Computed values

Li5BiO (#216)
functional: PBE+D3(BJ)+SOC
calculated band gap: 0.0 eV